hydroxyl-covered wurtzite-type ZnO(0001) bearing 5.6 bridge-bonded OH groups per square nanometer, surface Zn atom (bonded to 3 O, and to O of the adsorbate; 1.3 Å below the adsorbate-free surface's top heavy atom; Zn-O 1.96 to 2.00 Å, Zn-adsorbate O 1.93 Å) beside intact adsorbed acetic acid, surface coverage 0.92 nm⁻²
functional: HSE06 ΔSCF on r²SCAN+rVV10 geometries
remark: the slab has an unscreened polarization field; the slab's own field lowers the top's lines by roughly 0.2 eV against the substrate's; its calibration, in a metal, may not carry over; at best metastable, as a reacted form is lower; a bond of the surface opens
Zn 2p3/2 XPS peak position on a binding-energy scale zeroed at the adsorbate-free surface's vacuum level and calibrated with one measured line: 1023.90 eV